Within hybrid DFT (HSE06), LiSc$_2$O$_3$H (Immm) is found to have a volume of 8.6 Å³ per atom. Within PET-OMat-S (machine-learned potential), barium magnesium indium germanide (BaMgIn$_2$Ge) (Imm2) (remark: without LO-TO splitting) is found to have a highest zone-center phonon of 194 cm⁻¹. Within DFT (PBEsol), Lu3TeS2 (P-3m1) (on the lattice of La3TeS2) is found to have a density of states within about 0.2 eV of the Fermi level of 0.637 states/eV per atom, a Drude plasma energy (mean over directions) of 3.139 eV, a Drude plasma energy (in the basal plane) of 3.276 eV, a Drude plasma energy (along c) of 2.848 eV, a resistivity times mean free path, ρλ (mean over directions) of 22.04 10⁻¹⁶ Ω m² and a resistivity times mean free path, ρλ (in the basal plane) of 22.27 10⁻¹⁶ Ω m². Within SevenNet-0 (machine-learned potential), Pb$_5$Se$_4$Te (R$\bar{3}$m) (+2% biaxial strain in (0001), no Poisson relaxation) is found to have a lowest optical phonon at the zone centre (negative if imaginary) of 13.66 cm⁻¹. Within hybrid DFT (HSE06), Cs5AgCl4 (I4/mmm) (-1.6% uniaxial strain along [001]) is found to have a volume of 45.6 Å³ per atom. BaCF (C2/m) (+2.4% biaxial strain in the (001) plane, other dimensions held) was studied in DFT (r2SCAN) (remark: without LO-TO splitting), where its highest zone-center phonon equals 1894 cm⁻¹. hafnium monosulfide (P6$_3$/mmc) was studied in AM05+SOC, where its density of states within about 0.4 eV of the Fermi level equals 0.329 states/eV per atom. SbAsOS$_2$ (Cmc2$_1$) was studied in MACE-MPA-0+D3(BJ) (machine-learned potential), where its volume equals 20.1 Å³ per atom.